Calculated properties

At the rev-vdW-DF2 level, the dissociation of adsorbed IrCl into adsorbed Ir and Cl on Ir(111) with 9.7 preadsorbed O atoms per nm² (supercell area of 1.03 nm²) (remark: the barrier may be too high, as the path starts above the reactants' lowest state; the saddle has no imaginary mode on a rigid slab; the layer rearranges into a higher form than its reference, and a lower one may exist; the search may have missed a lower arrangement of the layer) shows an iridium-chlorine distance in the activated complex (bond being broken) of 3.28 Å, a net Bader charge on the adsorbate in the activated complex of 0.26 e and a ZPE correction to E_a,fwd of -0.01 eV.